crystal & case & method & remark & rise of the departing fragment at 20.04 fs [Å] & rise of the departing fragment at 41.04 fs [Å] & rise of the departing fragment at 69.59 fs [Å] & rise of the departing fragment at 119.34 fs [Å] & rise of the departing fragment at 179.34 fs [Å] & rise of the departing fragment at 248.34 fs [Å] \\
\hline
clean amorphous HfO2 after replacing O with 2 F at 7.5 nm⁻² & recoil ejection of HfF from the surface, single-trajectory MD, 8.571 eV recoil of the whole HfF group along the outward surface normal, 6 Hf-F bonds to the surface, Hf 1.82 Å below the highest atom, 1.19 nm² cell, 0 K, departing fragment including ligands taken along by the kicked atoms and excluding any that broke off & r2SCAN molecular dynamics & may be off, as the trajectory didn't conserve energy well; a learned potential made the glass & 0.56 & 1.05 & 1.51 & 2.02 & 2.52 & 3.01 \\